Calculations on ScTa3C4 (Pm-3m) with r²SCAN yield a ρ$_{calc}$ of 11.72 g/cc, an energy relative to competing phases of 24 meV atom⁻¹, an energy of cohesion of 8.08 eV/atom and a DOS at the Fermi level of 0.25 per eV per atom. Calculations on GaSiAsSe (R3m, #160) with r²SCAN+rVV10 yield a ρ$_{calc}$ of 4.41 g/cc, an energy relative to competing phases of 33 meV atom⁻¹ and an energy of cohesion of 3.78 eV/atom. With r²SCAN, we obtain for Zr$_{2}$CN (P4/mmm, #123) a ρ$_{calc}$ of 6.89 g/cc, an energy relative to competing phases of 9 meV atom⁻¹, an energy of cohesion of 7.47 eV/atom and a DOS at the Fermi level of 0.24 per eV per atom. Calculations on MgHf$_{4}$Al$_{4}$C$_{7}$ (P-3m1, #164) with r²SCAN yield a ρ$_{calc}$ of 8.12 g/cc, an energy of cohesion of 6.51 eV/atom and a DOS at the Fermi level of 0.17 per eV per atom. With r²SCAN, we obtain for Rh8ZnSi3 (Pm) a ρ$_{calc}$ of 10.21 g/cc, an energy relative to competing phases of 35 meV atom⁻¹, an energy of cohesion of 5.53 eV/atom and a DOS at the Fermi level of 0.65 per eV per atom. With PBEsol, we obtain for Na$_{2}$TlW$_{2}$Mo$_{2}$O$_{12}$ (P4$_{2}$/nnm, #134) a ρ$_{calc}$ of 7.15 g/cc, an energy relative to competing phases of 39 meV atom⁻¹ and a DOS at the Fermi level of 0.18 per eV per atom. With r²SCAN+U, we obtain for LiCrGe$_{2}$O$_{6}$ (R-3, #148) a ρ$_{calc}$ of 4.62 g/cc and an energy relative to competing phases of 91 meV atom⁻¹. With r²SCAN, we obtain for V$_{6}$CoGa (P-4m2, #115) a ρ$_{calc}$ of 7.03 g/cc, an energy relative to competing phases of 24 meV atom⁻¹, an energy of cohesion of 4.64 eV/atom and a DOS at the Fermi level of 0.86 per eV per atom.